silicon nitride wet-etch step in which water, aided by H₃PO₄, cleaves the Si-N bond of the model cluster Si(NH₂)₃-NH₂ in aqueous solution, 3 further explicit waters, etchant at 1 mol/L, associative path by LC-ωPBE-D3(BJ)/SMD//B3LYP-D4 (remark: this method missed its lab check) → Gibbs energy of the fourth intermediate relative to the separated reactants (adduct, 25 °C) -83.5 kJ/mol